DFT results

formula; space group; method; remark; formation energy [eV per atom]; observed
GeHfSi2Te8; P3m1; PBE; -; 0.28; -
Mg2PbSe3; P-3m1; r2SCAN; -; -1.16; -
HgPbTe3Zn; P3m1; PBE; -; -0.24; -
anatase IrO2; I41/amd; optB88-vdW; -; -0.82; IrO2 (P42/mnm): formation enthalpy -240.2 kJ/mol
Ni5PdSn2; Pmm2; PET-OMat-S (machine-learned potential); -; -0.20; -
AsNiTa4; P4/mcc; PBE; -; -0.27; -
Pt4GeSi; C2/m; PBEsol; -; -0.57; -
CdLa2Se4; I-42d; revPBE+D3(BJ); doubtful: it includes the strain energy of another functional's geometry; -1.63; -
GeSiSn2; Cm; PBE; -; 0.09; -
In2STe; R-3m; PBEsol; -; -0.34; -
PdPt2Si3; P4mm; PBE; doubtful: it includes the strain energy of another functional's geometry; -0.53; -
Al2GaInSe6; Cm; PBEsol; -; -0.59; -
NaCl-type tin monophosphide; -; AM05; -; -0.04; -
Cs2Ag2Br5I; Fmm2; PBE; -; -1.00; -
Cu5In3O4; Cm; PBE; -; -0.46; -
IPZr; P3m1; r²SCAN+rVV10; -; -1.10; -
W7CrN8; P3m1; SevenNet-l3i5 (machine-learned potential); -; -0.30; -
Ge5Pb2Si5; P3m1; PBEsol; doubtful: it includes the strain energy of another functional's geometry; 0.22; -
V2CP MAX phase; P63/mmc; LDA; -; -0.80; -
mercury sulfide; P3_121; PBEsol; -; -0.07; formation enthalpy -58.2 kJ/mol (α (cinnabar), 298 K)
manganese ditelluride; Pa-3; LDA; doubtful; -0.11; formation enthalpy -30 kcal/mol, or -0.434 eV/atom (298 K)
Cd2SeTe; R3m; LDA; -; -0.43; -
Ge3Mn2SiTm2; Immm; PBE; -; -0.40; -
Ge5N8Si; I-4; PBEsol; doubtful: it includes the strain energy of another functional's geometry; -0.26; -
As2S3Sb2Te3; C2/m; PBE+D3(BJ); -; -0.14; -
hafnium trichloride; R-3; rSCAN; doubtful: it includes the strain energy of another functional's geometry; -1.89; HfCl3 (phase not stated): formation enthalpy -195 kcal/mol (298 K)
AlB5P6; P-6m2; revPBE+D3(BJ); -; 0.41; -
Ga5PAs4; R3m; PBE; -; -0.36; -
F4Na3Rb; Pm-3m; SevenNet-0 (machine-learned potential); -; -2.56; -
NaCrSe2; R-3m; PBE; -; -0.81; -
Hf3Nb4; Fmm2; PET-OMat-S (machine-learned potential); -; 0.09; -
tin dioxide; P3_221; MS2; doubtful: it includes the strain energy of another functional's geometry; -1.46; SnO2 (tetragonal, P42/mnm): formation enthalpy -577.63 kJ/mol (298 K)